{"compound": "Al2PAs", "space_group": "R3m, #160", "system": "-3% uniaxial deformation along [0001]", "method": "GFN1-xTB (tight binding)", "energy difference ΔE with respect to the unstrained lattice [meV per atom]": 6.796, "uniaxial stress (tension positive) [GPa]": -3.356}
{"compound": "W2Se3S", "system": "isolated sheet, biaxially strained in plane by -2%", "method": "Stillinger-Weber (force field)", "energy difference ΔE with respect to the unstrained lattice [meV per atom]": 12.16, "average in-plane stress (tensile positive) [N/m]": -3.326}
{"compound": "SiGe5N8", "space_group": "Cc, #9", "system": "(001)-plane biaxial strain: -0.8%", "method": "PET-OMat-S (machine-learned potential)", "energy difference ΔE with respect to the unstrained lattice [meV per atom]": 1.802, "mean in-plane normal stress in the tension-positive convention [GPa]": -2.902}
{"compound": "Pb2HfZrO6", "space_group": "P4mm", "system": "+0.8% biaxial strain in the (110) plane", "method": "r2SCAN", "energy difference ΔE with respect to the unstrained lattice [meV per atom]": 1.345, "mean in-plane normal stress in the tension-positive convention [GPa]": 2.103}
{"compound": "TaW3", "space_group": "Pm-3n, #223", "system": "(110)-plane biaxial strain: +2%", "method": "EAM (force field)", "energy difference ΔE with respect to the unstrained lattice [meV per atom]": 19.08, "mean in-plane normal stress in the tension-positive convention [GPa]": 8.988}
{"compound": "In2GaAlO6", "space_group": "R3", "system": "+0.75% biaxial strain in the (11-20) plane", "method": "PBEsol", "energy difference ΔE with respect to the unstrained lattice [meV per atom]": 0.978, "mean in-plane normal stress in the tension-positive convention [GPa]": 2.191}
{"compound": "Ti5Nb2NiSi8", "space_group": "Pm", "system": "+2% biaxial strain in the (001) plane, other dimensions held", "method": "PET-OMat-S (machine-learned potential)", "energy difference ΔE with respect to the unstrained lattice [meV per atom]": 12.57, "mean in-plane normal stress in the tension-positive convention [GPa]": 6.256}
{"compound": "InAlP2", "space_group": "P-4m2", "system": "+1% uniaxial strain along [001], other dimensions held", "method": "SevenNet-0 (machine-learned potential)", "energy difference ΔE with respect to the unstrained lattice [meV per atom]": 0.744, "uniaxial stress (tension positive) [GPa]": 1.004}
{"compound": "Zn2SSe", "space_group": "P6_3mc, #186", "system": "(0001)-plane biaxial strain: +1%", "method": "Stillinger-Weber (force field)", "energy difference ΔE with respect to the unstrained lattice [meV per atom]": 1.708, "mean in-plane normal stress in the tension-positive convention [GPa]": 1.292}
{"compound": "Ga3AlP3As", "space_group": "Cm, #8", "system": "(001)-plane biaxial strain: +1.5%", "method": "PET-OMat-S (machine-learned potential)", "energy difference ΔE with respect to the unstrained lattice [meV per atom]": 4.148, "mean in-plane normal stress in the tension-positive convention [GPa]": 2.021}
{"compound": "ZrTiS4", "space_group": "P-3m1, #164", "system": "(0001)-plane biaxial strain: +2%", "method": "SevenNet-0+D3(BJ) (machine-learned potential)", "energy difference ΔE with respect to the unstrained lattice [meV per atom]": 7.296, "mean in-plane normal stress in the tension-positive convention [GPa]": 2.887}
{"compound": "In3Ga2Sb5", "space_group": "R3m, #160", "system": "-3% equibiaxial strain in (0001), other strain components zero", "method": "MACE-MPA-0 (machine-learned potential)", "energy difference ΔE with respect to the unstrained lattice [meV per atom]": 21.16, "mean in-plane normal stress in the tension-positive convention [GPa]": -3.553}